Computed values

DD-PBE0 on HSE06 geometries gives the silver-fluorine pair (Ag<sub>Zn</sub>–F<sub>O</sub>) in zinc oxide (ZnO) (charge +1, spin 1/2, about Cs symmetry, nucleus: F with 3 Zn at 2.08 to 2.11 Å, part of the defect, 2.58 Å from the atom with the most spin) a ¹⁹F isotropic hfc constant of -14.9 MHz, an anisotropic hf coupling A<sub>aniso</sub> of ¹⁹F (A∥ = A<sub>iso</sub> + 2A_aniso) of 2.42 MHz and a site spin magnetisation (Voronoi-cell integration) of -0.002 electrons. unimolecular rate theory on CCSD(T)//PBE0-D3(BJ) gives gaseous RuI3 (p = 10 Pa, p(N<sub>2</sub>) = 100 Pa) (remark: the same calculation in ωB97M-V missed its lab check on main-group rates; the program warned about an electronic state; spin-orbit coupling is treated only roughly) a log10 of the upper limit to the total single-step unimolecular decomposition rate in s⁻¹ at 100 °C of -9.7, a log10 of the upper limit to the total single-step unimolecular decomposition rate in s⁻¹ at 200 °C of -5.4, a log10 of the upper limit to the total single-step unimolecular decomposition rate in s⁻¹ at 300 °C of -2.6, a log10 of the upper limit to the total single-step unimolecular decomposition rate in s⁻¹ at 400 °C of -0.7 and a lower-limit temperature for total one-step unimolecular decomposition at 0.01 s⁻¹ of 330 °C. r2SCAN gives an O atom (bonded to 2 In and 1 Ga; 3.08 Å from the defect) at interstitial H (charge -1; as H on metal; nearest metals Ga at 1.7 Å, In at 2.2 Å, In at 2.8 Å, Ga at 2.9 Å and Ga at 3.1 Å) in non-crystalline In-Ga oxide of metal composition In:Ga = 2:1 (remark: not checked against measurements; a learned potential made the glass; the structure isn't a minimum in HSE06; usually not the lowest form at this charge; without the cell's charged background, about 0.2 eV higher per unit of positive charge; with the core hole its sign may differ) an initial-state O 1s core-level binding energy shift relative to the O average in the defect-free film of 0.07 eV and an initial-state oxygen 1s core-electron binding energy minus that of the same atom without the defect of 0.19 eV. HSE06 on r²SCAN geometries predicts that an In atom (bonded to 5 O; to 6 O without the defect; 2.37 Å from the defect) at an O vacancy (charge 0; the missing O was bonded to 2 In and 2 Ga; nearest metals Ga at 1.7 Å, Ga at 1.8 Å, In at 2.0 Å, In at 2.4 Å and In at 3.5 Å) in In-Ga-Zn oxide (amorphous, 3:2:1 metal atomic ratio) (remark: such values missed their lab check, which had only other elements; a learned potential made the glass; includes a lasting rearrangement of the glass) has a quadrupole coupling constant C_Q of ¹¹⁵In of -184 MHz. optB88-vdW//rev-vdW-DF2 gives Me-amd loss from adsorbed Al(Me-amd)Cl2 on Al-terminated Ni2Al3(10-11), giving adsorbed AlCl2 and adsorbed Me-amd (Me-amd: N,N'-dimethylacetamidinate) (remark: the same calculation in rev-vdW-DF2 missed its lab check; the barrier may be far too high, as the path may not begin at the reactant's lowest pose) an activation energy from the adsorbed reactant of 0.61 eV and an E<sub>TS</sub> relative to the gas-phase reactant of -2.24 eV. r²SCAN ΔSCF on HSE06 geometries predicts that a C atom (bonded to 1 C at 1.58 Å and 3 Si at 1.91 to 1.95 Å; 1.7 Å from the defect's centre; 3.2 Å into the 4H-SiC from the interface at the C face (000-1) of 4H-SiC) at a Si vacancy (charge +1; spin moment 1 μB; 3.8 Å into the 4H-SiC from the interface at the C face (000-1) of 4H-SiC) in a stack of SiO<sub>2</sub> on 4H-SiC(0001) and (000-1) (remark: atoms' shifts narrowly missed their lab check; one small model of the interface; the mean of any spin-split line; atoms move off their sites) has a C 1s core-level shift relative to the same atom in the defect-free structure of 1.10 eV. rev-vdW-DF2 gives ring ligand detachment from adsorbed Ru(cyclo[CCHCHCHCHCH]) to form Ru* and cyclo[CCHCHCHCHCH]* on the mixed Al–Ru termination of RuAl(110) (remark: this method puts whole depositions too far uphill; an adsorbate's ring lies on the surface, and has nearly left its metal) a surface reaction energy ΔE, each adsorbate in its own cell of 0.99 eV. PBEsol gives a 2D SnGeSeTe sheet with the SnS prototype structure, Ge and Te on the upper face and Sn and Se on the lower face (paraelectric reference structure, lattice constants of the ferroelectric phase) (remark: not checked against measurements) an energy relative to the polar phase of 2.92 meV per 4-atom cell. HSE06 at r²SCAN's lattice predicts that the gallium-phosphorus pair (Ga<sub>Si</sub>–P<sub>C</sub>) in 4H-silicon carbide (4H polytype, charge 0, Cs symmetry, local vibrational mode: the only one, in a phonon gap) (remark: its lab check passed, but had no case like this) has a harmonic vibrational frequency of 645 cm-1. r2SCAN gives the recoil ejection of N from the surface of GaN(0001), with three F for every four top Ga atoms (kick along the outward normal to the N atom, which has 4 N-Ga bonds to the surface and lies 2.34 Å below the highest atom, 1.05 nm² cell at 0 K) (remark: on a coarse k-mesh that may miss the band edges) a calculated electronic band gap of the surface slab before the recoil impulse of 2.51 eV. rev-vdW-DF2 predicts that solid Cr(C10H12O)(CO)3 (C10H12O has SMILES OC1CCCc2ccccc21) (molecular crystal, space group P21/c, 8 formula units per primitive cell) (remark: this method missed its lab check on differences between like compounds; this functional's sublimation energies depend on the pseudopotentials) has an electronic energy change on sublimation (no vibrational terms) of 131.2 kJ/mol, a ΔH<sub>sub</sub>(298 K) estimated as ΔE<sub>static</sub> − 2RT of 126.2 kJ/mol, a static sublimation energy without molecular relaxation of 153.9 kJ/mol and an energy of the gas-phase optimised molecule relative to the isolated molecule in its crystal conformation of -22.8 kJ/mol. rev-vdW-DF2 gives an ordered monolayer of the carboxylic acid C7H6O2 (R-COOH → RCOO* + ½ H2, R = phenyl) on bare WC(0001), ending in W (2-molecule cell, 4.55 molecules/nm²) (remark: this kind of calculation missed its lab check; such tilts were far too large) an avg. tail tilt vs. surface normal of 10 deg. r²SCAN with a full core hole predicts that an O atom (neighbours Zn at 1.83 Å (which has 3 O), Ga at 1.86 Å (4 O), Ga at 1.91 Å (4 O); 3.4 Å from the defect) at an O vacancy (charge +2; the missing O was bonded to 2 In and 2 Zn; nearest metals Zn at 1.8 Å, In at 2.3 Å, In at 2.3 Å, Zn at 2.8 Å and Ga at 3.3 Å) in In-Ga-Zn oxide (amorphous, 1:1:2 metal atomic ratio) (1 eV line broadening, absolute energy scale set by the measured peak of ZnO) (remark: not checked against measurements; a learned potential made the glass) has a maximum cross-section σ<sub>max</sub> of the 1st of 2 O K-edge absorption peaks of 1.24 Mb and a X-ray absorption cross-section σ at the 2nd of 2 O K-edge peaks of 0.99 Mb. r2SCAN predicts that the zirconium-oxygen pair (Zr<sub>In</sub>–O<sub>i</sub>) in c-indium oxide (minimum-energy configuration at every charge state) (remark: the pair may not be bound; one charge would lose its carrier to a band; not checked against measurements) has a charge-state transition level (2+/+) referenced to the VBM of -0.32 eV, a d(E<sub>T</sub> − E<sub>V</sub>)/dp, +2/+1 level of -15 meV/GPa and a d[E<sub>C</sub> − ε(+2/+1)]/dP of 49 meV/GPa. harmonic transition-state theory on RPBE//rev-vdW-DF2 gives H–I bond scission in adsorbed HI to give adatoms on chlorine-precovered Ru(0001) (6.9 Cl atoms/nm²) (surface cell area 1.02 nm²) a log10(k<sub>rev</sub>/s⁻¹) at 300 °C, per site at unit coverages of 2.7. collision-limit rate theory on PW6B95-D3(BJ)//ωB97X-D3(BJ) gives the homogeneous gas-phase protolytic reaction between NbH<sub>3</sub>F<sub>2</sub> and H<sub>2</sub> producing NbH<sub>4</sub>F and HF (remark: the same calculation in ωB97M-V missed its lab check on rates; no saddle was found, and the real rate may be far lower) a log10 k<sub>∞</sub> at 100 °C (upper limit, k<sub>∞</sub> in cm³ molecule⁻¹ s⁻¹) of -38.4, a log10 k<sub>∞</sub> at 200 °C (upper limit, k<sub>∞</sub> in cm³ molecule⁻¹ s⁻¹) of -31.8, a log10 k<sub>∞</sub> at 300 °C (upper limit, k<sub>∞</sub> in cm³ molecule⁻¹ s⁻¹) of -27.5 and a log10 k<sub>∞</sub> at 400 °C (upper limit, k<sub>∞</sub> in cm³ molecule⁻¹ s⁻¹) of -24.5. r²SCAN-D4/SMD//B3LYP-D4 predicts that the OH⁻-induced splitting of the Si–N bond of the water-solvated silicon nitride cluster Si(NH<sub>2</sub>)<sub>3</sub>-NH<sub>2</sub> (1 explicit waters beyond the reactants, c(etchant) = 1 mol/L, associative) (remark: this method missed its lab check; in ωB97M-V/SMD it lies below a neighboring minimum, so is no barrier from that side; with so few waters the separated reactants lie too high, so the etchant seems too reactive) has a ΔG of TS2 vs. separated reactants (H transfer, 25 °C) of 24.3 kJ/mol. optB88-vdW//rev-vdW-DF2 predicts that Cl atom on Si-terminated IrSi(011) with axes b < a < c and an existing Cl coverage of 7.6 nm⁻² (surface cell area 1.57 nm²) (remark: the same calculation in rev-vdW-DF2 missed its lab check on clean surfaces; the layer rearranges into a higher form than its reference, and a lower one may exist) has an adsorption energy (negative values indicate binding) of -2.46 eV and a change in adsorbate binding energy from the clean surface (positive = weakened, negative = strengthened) of 1.15 eV. r2SCAN predicts that a Zn atom (bonded to 5 O; 2.57 Å from the defect) at interstitial H (charge -1; as a hydroxyl; nearest metals Ga at 2.3 Å, Zn at 2.4 Å, Zn at 2.5 Å, Zn at 2.6 Å and In at 2.6 Å) in melt-quenched amorphous InGaZnO<sub>4</sub> (quench rate 3 K/ps) (remark: such values missed their lab check; a learned potential made the glass; it may ionize in a larger cell; metals trap two of the electrons, and in HSE06 such forms are almost never as stable as charge +1) has a ⁶⁷Zn NQCC (C_Q) of -9.4 MHz and an asymmetry parameter of the nuclear quadrupole interaction of 0.47. r2SCAN gives an O atom (of a hydroxyl; neighbours Ga at 1.85 Å (which has 4 O), Zn at 2.00 Å (4 O), Zn at 2.32 Å (5 O); H at 1.002 Å; 1.0 Å from the defect) at interstitial H (charge +1; as a hydroxyl; nearest metals Zn at 2.2 Å, Ga at 2.5 Å, Zn at 2.5 Å, Zn at 2.9 Å and Ga at 3.0 Å) in non-crystalline Ga-Zn oxide of metal composition Ga:Zn = 1:2 (remark: such values missed their lab check; a learned potential made the glass; the sign means little, as η is near 1) a ¹⁷O NMR quadrupolar coupling parameter C_Q of 4.77 MHz and an asymmetry parameter of the nuclear quadrupole interaction of 0.95. r²SCAN+rVV10 predicts that a substrate-free film of 6 cation layers cut parallel to (001) from crystalline SnO<sub>2</sub> of the α-PbO<sub>2</sub> structure type (Pbcn) (4.7 × 5.7 × 5.2 Å cell setting, 2×1 lateral supercell, uptake of 3 HF per 54 Å² of each surface) (remark: not checked against measurements; sensitive to the arrangement of H) has an absolute electrostatic potential energy difference between the vacuum regions on either side of the slab of 0.00 eV and an ionization energy shift with respect to the bare film (referenced to the bulk band edge, average of both faces) of 0.67 eV. HISS gives a Si dangling bond bonded back to two Si atoms and one O atom near the interface between SiO<sub>2</sub> and Si(001), model 3 (0.7 Å into the Si from interface 2, total charge -1, reaction: Si-H + H in a bond of the channel → bare Si + H2) (remark: one path at one site in one model; the bonds that change differ from those named; more than one step, with one saddle converged; the same calculation in HSE06 missed its lab check) an energy of the transition state relative to the neutral dangling bond alone, H2 in the gas and an electron at the conduction edge of Si of 1.19 eV. rev-vdW-DF2//r²SCAN+rVV10 predicts that initially bare ZrO<sub>2</sub>(-111) (monoclinic phase) + 10.5 HBr/nm² adsorbed (1.33 nm² surface cell) (remark: a rebuilt layer, which a real surface needn't reach) has a vacuum level shift relative to the unmodified surface, referenced to the electrostatic potential deep in the slab of 0.52 eV. r2SCAN gives He migration by the interstitial mechanism in TiAl (P4/mmm) (at the highest saddle for diffusion in three dimensions, He next to 1 Ti and 2 Al) (remark: run without spin, though r2SCAN would give the crystal moments) an energy ħω of the lower of the two He modes transverse to the diffusion path (frozen lattice) of 61 meV and a higher He vibrational frequency ħω normal to the jump path in a rigid host lattice of 114 meV. harmonic transition-state theory on r²SCAN+rVV10//rev-vdW-DF2 predicts that the reaction Si2H6* → SiH3SiH2* + H* on Si-terminated NiSi2(111) precovered with 15.6 Ni per nm² (1.15 nm² cell) (remark: the same calculation in rev-vdW-DF2 missed its lab check on clean surfaces' barriers; the surface itself rearranges; an adsorbate has partly split) has a log10(k<sub>f</sub>/s⁻¹) at 200 °C of 8.5, a log10(k<sub>f</sub>/s⁻¹) at 300 °C of 9.4 and a log10(k<sub>f</sub>/s⁻¹) at 400 °C of 10.0. DD-r²SCAN gives the fluorine-nitrogen pair (F<sub>O</sub>–N<sub>O</sub>) in zircon-type hafnium silicate (minimum-energy configuration at every charge state) (remark: the pair may not be bound; not checked against measurements) a lowest principal elastic dipole moment at charge +2 and E<sub>F</sub> = E<sub>v</sub> (positive sign: defect expands the lattice) of -1.5 eV, a middle of the three eigenvalues of the elastic dipole P, charge state q = +2, Fermi level pinned at the VBM, P > 0 for expansion of 5.9 eV and a largest elastic dipole eigenvalue at charge +2, Fermi energy at the valence-band maximum (positive if the lattice expands) of 12.8 eV. HSE06 gives B on Si's site next to N on O's site in Si2N2O (Cmc21) (charge 0, spin 1, about C1 symmetry, nucleus: N with 1 B at 1.55 Å and 2 Si at 1.72 to 1.73 Å, 2.53 Å from the atom with the most spin) an isotropic part of the nitrogen-14 hyperfine tensor of 2.36 MHz, a nitrogen-14 anisotropic hyperfine parameter (A∥ − a)/2 of 1.79 MHz, a ¹⁴N NQCC of -2.15 MHz, a nuclear quadrupole coupling asymmetry η of 0.39, a site spin magnetisation (Voronoi-cell integration) of 0.059 electrons and a site-projected net spin of s character (PAW sphere) of 0.003 electrons. r²SCAN on HSE06 geometries gives the sulfur-tin pair (S<sub>O</sub>–Sn<sub>Si</sub>) in quartz (silica) (P3<sub>2</sub>21, #154) (charge +1, spin 1/2, about C1 symmetry, nucleus: S with 1 Si at 2.17 Å and 1 Sn at 2.45 Å, part of the defect and with the most spin) a C<sub>Q</sub>(³³S) of -28.9 MHz and a site spin magnetisation (Voronoi-cell integration) of 0.800 electrons. PBEsol gives tin as a solute on the (110) face of tungsten (W) (Im-3m, #229) (stepped (5 4 -1) surface without reconstruction, 11.6 Å terraces, step edges parallel to [1-11] and decorated with Sn adatoms 8.2 Å apart) (remark: converged only to about 0.04 eV) a change in work function (Φ − Φ<sub>clean</sub>) of 0.03 eV. HSE06 predicts that O interstitial near the amorphous ZrO<sub>2</sub>/amorphous Al<sub>2</sub>O<sub>3</sub> interface (in a-ZrO<sub>2</sub>, 4.3 Å from interface 1, nearest neighbours 1 O + 2 Zr (q = +2) and 3 Zr (q = -2)) (remark: one site in one model; a metastable level; this method missed its lab check) has a (0/-1) charge transition level above the a-ZrO<sub>2</sub> VBM of 2.62 eV, an E<sub>CBM</sub>(a-ZrO<sub>2</sub>) − ε(0/-1) of 2.45 eV, a (0/-1) charge transition level above the a-Al<sub>2</sub>O<sub>3</sub> VBM of 2.65 eV and an E<sub>CBM</sub>(a-Al<sub>2</sub>O<sub>3</sub>) − ε(0/-1) of 2.79 eV. HSE06 gives a sulfur monovacancy (V<sub>S</sub>) in zincblende zinc sulfide (net magnetization 0 μB (q = +2), 1 μB (q = +1)) (remark: one charge is never the lowest (negative U); such values missed their lab check) a 0 K emission peak width (FWHM) for capture of a CBM electron by the +2 charge state of 0.24 eV and a PL FWHM (0 K, hole capture, initial charge +1) of 0.31 eV. LAK on r²SCAN geometries predicts that an O atom (bonded to 1 In and 3 Zn; 3.09 Å from the defect) at interstitial H (charge -1; as H on metal; nearest metals Zn at 1.6 Å, Zn at 1.9 Å, Zn at 2.1 Å, Zn at 3.0 Å and Zn at 3.1 Å) in non-crystalline In-Zn oxide of metal composition In:Zn = 1:5 (remark: such values missed their lab check; a learned potential made the glass; usually not the lowest form at this charge) has a ¹⁷O NMR quadrupolar coupling parameter C_Q of -2.53 MHz.